GaAl₂PAs₂ [I4̄m2], +2% isotropic strain within the (001) plane by GFN1-xTB (tight binding) → E_strained − E_unstrained 4.640 meV per atom, average in-plane stress (tensile positive) 1.628 GPa
SnMoSe₄ [P2/m] by rev-vdW-DF2 → enthalpy of formation -0.33 eV/atom